DFT results

PBE0-D3(BJ)//ωB97X-D3(BJ) predicts that the product complex of the gas-phase protolysis Ru(dmpd)2 + CH3OH → Ru(CH3O)(dmpd) + Hdmpd (singlet; Hdmpd: 2,4-dimethyl-1,3-pentadiene, dmpd: 2,4-dimethylpentadienyl) (remark: not checked against measurements) has a relative enthalpy at 298 K (vs. separated reactants) of 48.4 kJ mol⁻¹.
ωB97M-V//ωB97X-D3(BJ) gives the reactant complex of the gas-phase protolysis Pt(MeCp)(CH3)F2 + HF → Pt(MeCp)F3 + CH4 (singlet state) (remark: not checked against measurements) a relative enthalpy at 298 K (vs. separated reactants) of -67.0 kJ mol⁻¹.
ωB97M-V//ωB97X-D3(BJ) predicts that the reactant adduct in the vapor-phase protolysis step TaI5 + CH3CH2OH → Ta(CH3CH2O)I4 + HI (singlet state) (remark: not checked against measurements) has a relative enthalpy at 298 K (vs. separated reactants) of -84.8 kJ mol⁻¹.
PW6B95-D3(BJ)//ωB97X-D3(BJ) predicts that the reactant complex of the gas-phase abstraction Zn(C2H5)2 + O → Zn(C2H4)(C2H5) + OH (triplet) (remark: not checked against measurements) has a relative enthalpy at 298 K (vs. separated reactants) of -121.0 kJ mol⁻¹.
PW6B95-D3(BJ)//ωB97X-D3(BJ) predicts that the reactant complex of the gas-phase insertion PtCl2(CO)2 + GeH2 → Pt(GeH2Cl)Cl(CO)2 (singlet) (remark: not checked against measurements) has a relative enthalpy at 298 K (vs. separated reactants) of -69.0 kJ mol⁻¹.
PW6B95-D3(BJ)//ωB97X-D3(BJ) gives the reactant adduct in the vapor-phase protolysis step Al(CH3)Cl2 + HCl → AlCl3 + CH4 (singlet state) (remark: not checked against measurements) a relative enthalpy at 298 K (vs. separated reactants) of -29.6 kJ mol⁻¹.
r2SCAN-D4//ωB97X-D3(BJ) predicts that the reactant complex of the gas-phase abstraction Rh(MeCp)(chd) + Cl → Rh(cyclo[CH2CHCHCHCHCH])(MeCp) + HCl (doublet; chd: 1,3-cyclohexadiene) (remark: not checked against measurements) has a relative enthalpy at 298 K (vs. separated reactants) of -189.9 kJ mol⁻¹.
PBE0-D3(BJ)//ωB97X-D3(BJ) gives an intermediate of the gas-phase addition Ta((CH3)3CN)(N(CH3)2)3 + SiH2Cl2 → Ta(SiH2ClNC(CH3)3)(N(CH3)2)3Cl (singlet, with both the old and the new bonds) (remark: not checked against measurements) a relative enthalpy at 298 K (vs. separated reactants) of -13.7 kJ mol⁻¹.
PW6B95-D3(BJ)//ωB97X-D3(BJ) predicts that the reactant complex of the gas-phase reaction Si(CH3)2(N(CH3)2)2 + Si(NH2)(OSiH3)3 → Si(CH3)2(NH2)(N(CH3)2) + Si(OSiH3)3(N(CH3)2) (singlet; second reactant: a molecular model of an amino group on oxide; surface modeled: silicon oxynitride) (remark: not checked against measurements) has a relative enthalpy at 298 K (vs. separated reactants) of -29.4 kJ mol⁻¹.
PW6B95-D3(BJ)//ωB97X-D3(BJ) gives the post-reaction complex for the gas-phase ligand metathesis Si(CH3)2(OCH3)2 + Al(CH3)3 → Si(CH3)3(OCH3) + Al(CH3O)(CH3)2 (singlet state) (remark: not checked against measurements) a relative enthalpy at 298 K (vs. separated reactants) of -116.1 kJ mol⁻¹.
PBE0-D3(BJ)//ωB97X-D3(BJ) gives the reactant adduct in the vapor-phase protolysis step Hf(CH3O)2Cl2 + CH3OH → Hf(CH3O)3Cl + HCl (singlet state) (remark: not checked against measurements) a relative enthalpy at 298 K (vs. separated reactants) of -64.8 kJ mol⁻¹.
PBE0-D3(BJ)//ωB97X-D3(BJ) predicts that the reactant complex of the gas-phase protolysis MoCp2Cl2 + HCOOH → Mo(HCOO)CpCl2 + CpH (singlet state) (remark: not checked against measurements) has a relative enthalpy at 298 K (vs. separated reactants) of -54.3 kJ mol⁻¹.
r2SCAN-D4//ωB97X-D3(BJ) gives the product complex of the gas-phase ligand exchange WF6 + GeH4 → WHF5 + GeH3F (singlet) (remark: not checked against measurements) a relative enthalpy at 298 K (vs. separated reactants) of 89.6 kJ mol⁻¹.
r2SCAN-D4//ωB97X-D3(BJ) gives the reactant complex of the gas-phase ligand exchange MoH3Cl + AlH3 → MoH4 + AlH2Cl (triplet) (remark: not checked against measurements) a relative enthalpy at 298 K (vs. separated reactants) of -169.4 kJ mol⁻¹.
r2SCAN-D4//ωB97X-D3(BJ) predicts that the reactant complex of the gas-phase ligand exchange NbH3Cp2 + AlH3 → NbH4Cp + AlH2Cp (singlet) (remark: not checked against measurements) has a relative enthalpy at 298 K (vs. separated reactants) of -91.0 kJ mol⁻¹.
ωB97M-V//ωB97X-D3(BJ) gives the reactant complex of the gas-phase abstraction Rh(acac)3 + CH3 → Rh(CH3C(O)CHC(CH2)O)(acac)2 + CH4 (doublet; acac: acetylacetonate) (remark: not checked against measurements) a relative enthalpy at 298 K (vs. separated reactants) of -8.4 kJ mol⁻¹.
ωB97M-V//ωB97X-D3(BJ) predicts that the post-reaction complex of the gas-phase protolysis Zr(N(CH3)2)4 + HCOOH → Zr(N(CH3)2)3(HCOO) + HN(CH3)2 (singlet state) (remark: not checked against measurements) has a relative enthalpy at 298 K (vs. separated reactants) of -187.8 kJ mol⁻¹.
r2SCAN-D4//ωB97X-D3(BJ) gives an intermediate of the gas-phase ligand exchange TiCpCl3 + Al(CH3)3 → Ti(CH3)Cl3 + Al(CH3)2Cp (spin multiplicity 1, containing both the breaking and the forming bonds) (remark: not checked against measurements) a relative enthalpy at 298 K (vs. separated reactants) of 94.0 kJ mol⁻¹.
PBE0-D3(BJ)//ωB97X-D3(BJ) gives the reactant complex of the gas-phase reaction Ru(acac)2(CO) + cyclo[NHSiH2NHSiH2] → RuH(cyclo[NSiH2NHSiH2])(acac)2(CO) (singlet; second reactant: a molecular model of a silazane ring of two Si; surface modeled: silicon nitride; acac: acetylacetonate) (remark: not checked against measurements; a structure keeps a stray imaginary mode) a relative enthalpy at 298 K (vs. separated reactants) of -104.8 kJ mol⁻¹.
ωB97M-V//ωB97X-D3(BJ) predicts that the reactant complex of the gas-phase oxidative addition Cu(acac) + NH3 → CuH(acac)(NH2) (singlet; acac: acetylacetonate) (remark: not checked against measurements) has a relative enthalpy at 298 K (vs. separated reactants) of -107.7 kJ mol⁻¹.
PBE0-D3(BJ)//ωB97X-D3(BJ) predicts that an intermediate of the gas-phase ligand exchange Cu(P(CH3)3)(acac) + Al(CH3)3 → Cu(P(CH3)3)(CH3) + Al(acac)(CH3)2 (singlet, with both the old and the new bonds, off the path; acac: acetylacetonate) (remark: not checked against measurements) has a relative enthalpy at 298 K (vs. separated reactants) of -119.2 kJ mol⁻¹.
PBE0-D3(BJ)//ωB97X-D3(BJ) gives the reactant complex of the gas-phase oxygen transfer Ir(C2H4)(acac) + N2O → IrO(C2H4)(acac) + N2 (singlet; acac: acetylacetonate) (remark: not checked against measurements; strong spin-orbit coupling is left out) a relative enthalpy at 298 K (vs. separated reactants) of -149.8 kJ mol⁻¹.
PW6B95-D3(BJ)//ωB97X-D3(BJ) (ωB97X-V for some structures) gives the product complex of the gas-phase protolysis WH3F3 + H2 → WH4F2 + HF (singlet) (remark: not checked against measurements) a relative enthalpy at 298 K (vs. separated reactants) of 98.6 kJ mol⁻¹.
r2SCAN-D4//ωB97X-D3(BJ) gives an intermediate in the insertion reaction HfCl4 + SiHCl → Hf(SiHCl2)Cl3 in the gas phase (singlet, containing both reactant and product bonds, off the reaction pathway) (remark: not checked against measurements) a relative enthalpy at 298 K (vs. separated reactants) of -105.6 kJ mol⁻¹.
PW6B95-D3(BJ)//ωB97X-D3(BJ) predicts that the reactant adduct in the vapor-phase protolysis step Hf(CH3O)4 + N2H4 → Hf(NH2NH)(CH3O)3 + CH3OH (singlet state) (remark: not checked against measurements) has a relative enthalpy at 298 K (vs. separated reactants) of -62.1 kJ mol⁻¹.
ωB97M-V//ωB97X-D3(BJ) predicts that the product complex of the gas-phase protolysis Rh(MeCp)(chd) + N2H4 → Rh(NH2NH)(chd) + MeCpH (singlet; MeCpH: 1-methylcyclopentadiene, chd: 1,3-cyclohexadiene) (remark: not checked against measurements) has a relative enthalpy at 298 K (vs. separated reactants) of 98.6 kJ mol⁻¹.
PW6B95-D3(BJ)//ωB97X-D3(BJ) gives the reactant complex of the gas-phase oxidative addition TaHCp2 + Cl2 → TaHCp2Cl2 (2S+1 = 3) (remark: not checked against measurements; strong spin-orbit coupling is left out) a relative enthalpy at 298 K (vs. separated reactants) of -11.1 kJ mol⁻¹.
r2SCAN-D4//ωB97X-D3(BJ) predicts that the reactant complex of the gas-phase protolysis W(CH3)4(NH2)2 + NH3 → W(CH3)3(NH2)3 + CH4 (singlet) (remark: not checked against measurements) has a relative enthalpy at 298 K (vs. separated reactants) of -36.8 kJ mol⁻¹.
r2SCAN-D4//ωB97X-D3(BJ) (ωB97X-V for some structures) predicts that the reactant complex of the gas-phase ligand exchange Mo(N(CH3)2)4 + SiH2I2 → Mo(N(CH3)2)3I + SiH2IN(CH3)2 (singlet state) (remark: not checked against measurements) has a relative enthalpy at 298 K (vs. separated reactants) of -41.8 kJ mol⁻¹.
r2SCAN-D4//ωB97X-D3(BJ) gives an intermediate formed when CoCl2 undergoes gas-phase ligand exchange with AlH(CH3)2 to yield CoHCl and Al(CH3)2Cl (quartet, with both the old and the new bonds) (remark: not checked against measurements) a relative enthalpy at 298 K (vs. separated reactants) of -157.4 kJ mol⁻¹.
ωB97M-V//ωB97X-D3(BJ) gives the reactant adduct in the vapor-phase protolysis step RhCl3F3 + HCl → RhCl4F2 + HF (multiplicity = 4) (remark: not checked against measurements; a ground state's spin is unsure; a species has a lower, rearranged form) a relative enthalpy at 298 K (vs. separated reactants) of -80.3 kJ mol⁻¹.
ωB97M-V//ωB97X-D3(BJ) gives the reactant complex of the gas-phase reaction Ru(C2H5)Cp(CO)2 + SiF(OH)(OSiH3)2 → Ru(OSiF(OSiH3)2)Cp(CO)2 + C2H6 (singlet; second reactant: a molecular model of a silanol beside a fluoride; surface modeled: silica) (remark: not checked against measurements) a relative enthalpy at 298 K (vs. separated reactants) of -25.8 kJ mol⁻¹.